Simulation summary

With DFT (PBE), we obtain for the (110) Heusler TiCo2Sn surface [Fm-3m] (8.5 Å thick film) a magnetization M of 0.16 μ_B/atom.

Calculations on a neutral germanium-site vacancy (site 1 of 7) in Ge7Si3 [Cm] (30-atom supercell, Ge-rich conditions) with DFT (PBE) (remark: doubtful: it includes the strain energy of another functional's geometry) yield a formation energy E_f of 1.82 eV.

With r2SCAN meta-GGA, we obtain for a sheet of MoW3Se6Te2 (remark: doubtful) a valence band maximum below the vacuum level of 4.99 eV.

Calculations on the (111) face-centered cubic Cu surface (16.8 Å thick film) with r2SCAN meta-GGA (remark: doubtful: it includes the strain energy of another functional's geometry) yield a surface formation energy of 1.49 J/m2. Experimentally, Cu (Fm-3m) has a mean surface energy of 1.65 J/m².

Calculations on Sc2GeSiO7 [Cm] with rSCAN (remark: doubtful: it includes the strain energy of another functional's geometry) yield a heat of formation of -3.15 eV/atom.

With DFT (PBEsol), we obtain for the (010) CoCuSi2 surface [Pmc21] (11.3 Å thick film) a N(E) within ~0.2 eV of EF of 0.483 states/eV per atom.

With DFT (PBEsol), we obtain for the (110) surface of Heusler Ru2TiSn [Fm-3m] (6.6 Å film) a theoretical Eg of 0.00 eV.

Calculations on the (0001) Mo3InTe3 surface [P63/m] (11.5 Å thick film) with DFT (PBE) yield a surface formation energy of 0.74 J/m2.